Computed values

LDA+SOC run on Cu2PbNP (space group P4/mmm) finished: computed band gap = 0.00 eV
LAK run on tetragonal Ag3In2Sn (space group P4/mmm) finished: density of states within about 0.2 eV of the Fermi level = 0.340 states/eV per atom
DFT-r2SCAN run on orthorhombic MoW (space group Ama2) finished: energy of formation = 0.10 eV per atom
SevenNet-l3i5 (machine-learned potential) run on orthorhombic Cr3Mo (space group Cmmm), +2% uniaxial strain along [010] finished: volume = 12.9 Å³ per atom